First-principles data

| compound | space group | functional | bulk modulus B_0 [GPa] |
|---|---|---|---|
| MoNi2Rh | Pnma | DFT-r2SCAN | 266 |